Compound	Space group	Case	Theory	Remark	Result	experiment
SrHg3Ti4O12	P63/mcm	-	G0W0 with the Bethe-Salpeter equation (from r2SCAN)	-	lowest direct excitonic transition energy from G₀W₀ and the Bethe–Salpeter equation 2.77 eV; calculated E_b of the optical-gap exciton 0.48 eV	-
Pd-Cu-Be compound PdCu3Be4	#139	(116) surface	DFT (r2SCAN)	-	E_vac − E_F 4.78 eV	-
ZnNi2O4	I41/a	-	Boltzmann equation in r2SCAN+U	without scattering by spins	κ_lat anisotropy ratio (max/min) at room temperature from BTE calculations using r2SCAN with a Hubbard U correction 1.06; r2SCAN+U BTE phonon thermal conductivity κ_ph in the direction of poorest heat conduction at room temperature 21.54 W/m·K; average lattice thermal conductivity at room temperature (r2SCAN+U) 22.0 W/m·K	-
In(TeO3)Br	#62	-	r2SCAN+rVV10	-	orientation-averaged dn/dp 27.25 10⁻³ per GPa; stress-optical constant C_max 18.6 per TPa; maximum acousto-optic figure of merit M_2 for longitudinal waves 52.30 10⁻¹⁵ s³/kg; maximum Brillouin figure of merit n⁷p²/(ρv) 812 10⁻⁹ m² s/kg	-
Pb2HfO4	Pbam	(210) surface	DFT (r2SCAN)	-	surface formation energy 0.37 J/m2	-
ZnSb2O4	#12	-	hybrid DFT (HSE06)	-	HSE06 Fermi surface complexity factor for electrons 2.2; m_e* (HSE06, lightest direction) 0.35 m0; HSE06 electron effective mass along the heaviest direction 1.04 m0; smallest HSE06-calculated vertical energy difference between the electron band and the next band near the CB edge 0.37 eV; assured N_v*K* for electrons (HSE06) 2.2; assured HSE06 electron DOS effective mass 0.96 m0	-
LiCoB4 (lithium cobalt boride)	#55	(101) surface	DFT (r2SCAN)	-	E_vac − E_F 4.43 eV	-
Li2O (lithium oxide)	#141	-	r2SCAN, of the electrons alone, at long wavelengths	-	optical anisotropy Δn 0.058; refractive index n 1.621	Li2O (antifluorite (C1), Fm-3m): refractive index 1.644 (at 589 nm)
TiAgIn	F-43m	(211) surface	DFT (r2SCAN)	may be polar	surface formation energy 0.97 J/m2	-
RbGaSb4 (rubidium gallium antimonide)	#62	temperature: 300, bands: hse06, carriers: holes, doping: 19	strained cells' levels (r2SCAN, without spin-orbit coupling)	-	deformation potential constant for holes 2.2 eV	-
Nb2Ge	I4/mcm	-	linear response in PBEsol	-	λ 0.64	-
W3O8	P21	-	r2SCAN+U	-	magnetic moment 0.00 μ_B/atom	-
K2IrTaO6 (potassium iridium tantalum oxide)	#225	-	DFT (r2SCAN)	-	magnetic moment 0.20 μ_B/atom	-
CuSc3Zr4N8 (copper scandium zirconium nitride)	#166	-	DFT (r2SCAN)	-	calculated bandgap energy 0.00 eV	-
AgCuO	Cmme	-	r2SCAN+U	-	E_form -0.41 eV atom⁻¹	-
Sr3Ti3O8 (strontium titanium oxide)	#65	-	DFT (r2SCAN)	-	shear elastic modulus 98 GPa; tensile modulus 247 GPa	-